Crystal; Case; Functional; Remark; Energy of adsorption of the unreacted species (exothermic taken as negative) [eV]; Energy of reaction ΔEr (reactants and products both separated) [eV]; Energy change on going from infinitely separated reactants to surface-bound products, before any desorb [eV]; Energy required to desorb the gaseous product [eV]
α-cristobalite SiO2(101) with 4.9 single silanols per nm²; "reaction O-SiH2(OH)* + H2O → O-SiH(OH)2* + H2 (co-reactant's ligand exchange; following O-H* + SiH2(NEt2)2 → O-SiH2(NEt2)* + HNEt2 and then O-SiH2(NEt2)* + H2O → O-SiH2(OH)* + HNEt2; the grafted Si is bonded to one O of the surface), 1.63 nm² cell"; HSE06-D3(BJ)//r²SCAN+rVV10 with a CCSD(T) cluster correction; not checked against measurements; -0.75; -1.22; -1.29; 0.07